First-principles data

| crystal | space group | system | theory | remark | result |
|---|---|---|---|---|---|
| orthorhombic Pca2₁ Hf0.5Zr0.5O2 | - | clamped to the polar phase's (101) plane at -2% biaxial strain, in its own lowest orientation, one quasi-random Hf16Zr16O64 cell | HSE06 on r²SCAN+rVV10 geometries | not checked against measurements | ΔE_HOMO relative to the polar Pca2_1 film, aligned at the anions 0.00 eV; E_CBM − E_CBM(polar Pca21 film), aligned at the anions 0.00 eV |
| HfZrO4 (HZO) | Pc, no. 7 | N_O-W_Hf complex, polar orthorhombic phase, Hf and Zr in alternate (001) planes, charge 0, at a 3-fold site of O, C1 symmetry, atom: the defect's N, with 1 W, 1 Hf, 1 Zr and 3 O as neighbours | r²SCAN | - | on-site IFC along the stiffest principal axis (rest of the lattice fixed) 43.4 eV/Å²; middle eigenvalue of the on-site force-constant matrix with all other atoms held fixed 9.68 eV/Å²; on-site force constant along the softest direction (all other atoms fixed) 6.04 eV/Å² |
| InGaZnO4 in a low-density amorphous state at 5.24 g/cm³ | - | Ga atom (neighbours O at 1.82, 1.83 and 1.92 Å; nearest metal Zn at 2.85 Å; 1.75 Å from the defect) with the most spin in its sphere at an O vacancy holding one H (charge 0; as H on metal; the missing O was bonded to 1 In, 1 Ga and 1 Zn; nearest metals In at 1.5 Å, Ga at 1.8 Å, Zn at 2.2 Å, Zn at 3.4 Å and Zn at 3.5 Å) | r²SCAN | a learned potential made the glass; this form is never the stable one in HSE06 | s-channel spin population in the atom's projector augmented-wave sphere 0.072 electrons; p component of the local spin magnetization in the PAW sphere 0.078 electrons; d-projected spin population within the atomic PAW sphere 0.013 electrons |
| Cu replacing In near the interface of an amorphous HfO2 layer on amorphous In3GaZn2O8 | - | 0.6 Å into the amorphous In3GaZn2O8 from interface 2, at a site bonded to 6 O | TASK | one site in one model; not converged with the cell's size | effective correlation energy U_eff at charge state -1 1.92 eV |
| gas-phase abstraction Cu(P(CH3)3)Cp + O → Cu(P(CH2)(CH3)2)Cp + OH | - | - | transition-state theory with Eckart tunneling on PW6B95-D3(BJ)//ωB97X-D3(BJ) | not checked against measurements; in ωB97M-V at 300 °C it's limited by collisions, so only an upper bound; overstated, as the saddle lies below the reactants; the pair may be trapped as a complex | log10(k∞/cm³ molecule⁻¹ s⁻¹) at 100 °C -9.2; log10(k∞/cm³ molecule⁻¹ s⁻¹) at 200 °C -9.2; log10(k∞/cm³ molecule⁻¹ s⁻¹) at 300 °C -9.1; log10(k∞/cm³ molecule⁻¹ s⁻¹) at 400 °C -9.1 |
| α-quartz silica | P3221, no. 154 | Al_Si-Va_O complex, net spin 0 μB at charge +1 and 1 μB at charge 0, in a metastable form at charge +1 | DD-r²SCAN | it has rearranged away from the named sites; one charge is never the lowest (negative U); other motions may carry the capture; the carrier changes its orbital on the way; one vibration describes it poorly; such barriers missed their lab check, and real ones can be far lower | Marcus barrier for electron capture in charge state +1 0.32 eV |
| NbSi2 (niobium disilicide) | P6222, no. 180 | free-standing (10-11) nanofilm (thickness 0.78 nm), 20 atomic layers, both faces Si-terminated and cut 0.67 Å above the next Si layer | RPBE on rescaled r²SCAN geometries | this method missed its lab check on elements' work functions; partly reconstructed from the ideal cut | workfunction ϕ 4.85 eV |
| clean GaN(10-10) | - | C atom (bonded to 3 H and Al; one of 2 alike) of intact adsorbed AlMe3, coverage 1.01 per nm² | PBEsol ΔSCF on r²SCAN+rVV10 geometries | not checked against measurements; partly dissociated, with a bond stretched by over 18%; at best metastable, as a reacted form is lower | C 1s binding energy shift relative to C bonded to 3 H and Al in gas-phase trimethylaluminum -1.08 eV |